Calculated properties

We ran r2SCAN meta-GGA on Sr6Nb2O11 (space group P1, triclinic) and found that its G-modulus is 49 GPa and its Young's modulus is 127 GPa.
When Sr2Si3 (space group P21/m) is calculated with r2SCAN meta-GGA, the G-modulus is 35 GPa and the Young's modulus is 85 GPa.
When SrIrO3 (space group Cmcm) is calculated with r2SCAN meta-GGA, the G-modulus is 84 GPa and the Young's modulus is 217 GPa.
We ran r2SCAN+U+rVV10 on MgNi2O4 (space group I4_1/amd, tetragonal) and found that its G-modulus is 63 GPa and its Young's modulus is 169 GPa.
When calcium copper ruthenate (space group Im-3, cubic) is calculated with r2SCAN meta-GGA, the G-modulus is 98 GPa and the Young's modulus is 259 GPa.
When Mg8AgBe7Si16P32 (space group I-4, tetragonal) is calculated with r2SCAN meta-GGA, the G-modulus is 47 GPa and the Young's modulus is 120 GPa.
We ran r2SCAN meta-GGA on Li2WO4-IV (space group C2/c) and found that its G-modulus is 31 GPa and its Young's modulus is 82 GPa.
We ran r2SCAN+U on magnesium tellurite (space group Pnma, orthorhombic) and found that its G-modulus is 63 GPa and its Young's modulus is 155 GPa.